DFT results

CoGeTe3 (No. 148) by r2SCAN+rVV10 => electron eff. mass (ab plane) 0.34 mₑ, electron effective mass me* along the c direction 0.95 mₑ
SiAsS3 (C2/m) by r2SCAN+rVV10 => effective mass mn* for electrons 3° away from the a axis 0.34 mₑ, effective electron mass in the b direction 2.9 mₑ, electron effective mass in a direction tilted 3 degrees from the perpendicular to the ab plane 3.4 mₑ